Simulation summary

intermetallic FePd₂Pt (space group P2₁/m) / r²SCAN / volume: 14.5 Å³/atom
LaNiP (lanthanum nickel phosphide) (space group I4₁md) / r²SCAN / electrons per atom (filled shells, La 5d): 2.2 / electrons per atom (filled shells, La 4f): 0.2 / band centre from the Fermi level (filled shells, La 4f): -1.96 eV / electrons per atom (filled shells, Ni 3d): 8.9 / band centre from the Fermi level (filled shells, Ni 3d): -1.92 eV / electrons per atom (filled shells, P 3p): 3.9
Al2 O6 Se1 (space group Pnnm) / r²SCAN / elastic constant (C11): 221 GPa / elastic constant (C12): 72.5 GPa / elastic constant (C13): 120 GPa / elastic constant (C22): 445 GPa / elastic constant (C23): 115 GPa / elastic constant (C33): 404 GPa
intermetallic MgAu₄Ga (space group Cmmm) / r²SCAN / interband ε2 (0.5 eV): 39 / interband ε2 (0.75 eV): 41 / interband ε2 (1 eV): 34 / interband ε2 (1.25 eV): 25 / interband ε2 (1.5 eV): 17 / interband ε2 (2 eV): 12